* Ga on As's site near the interface of Al2O3 on cation-terminated In0.5Ga0.5As(001), 2.6 Å into the In0.5Ga0.5As from interface 1, the upper cation-terminated (001) face of In0.5Ga0.5As against Al2O3, at a site bonded to 2 Ga + 2 In: HSE06 (remark: one site in one model; one charge is only metastable; includes a wider rearrangement of the stack; not converged with the cell's size; its depth differs with its charge; this method missed its lab check; includes rebonding) vertical charge transition level above the In₀.₅Ga₀.₅As VBM (charge +2 → +1) 1.08 eV, reorganization energy in the final charge state, q = +2 → +1 0.49 eV, vertical charge transition level above the In₀.₅Ga₀.₅As VBM (charge +1 → +2) 0.15 eV, reorganization energy in the final charge state, q = +1 → +2 0.44 eV, ΔQ (+2/+1) 6.3 amu^½ Å